Task: estimate the r2SCAN+rVV10 result for a surface W atom (bonded to 10 W, and to 2 Si of the adsorbate; 0.1 Å above the adsorbate-free surface's top heavy atom) beside intact adsorbed Si2H6 on bare W(110) (coverage 0.88 per nm²) (remark: partly dissociated, with a bond stretched by over 18%; at best metastable, as a reacted form is lower).
Answer: minimum bond distance r_min(W–W) 2.72 Å, longest W–W bond 3.22 Å, shortest W–Si bond length to the adsorbate 2.52 Å and length of the longest tungsten–silicon bond to the adsorbed species 2.59 Å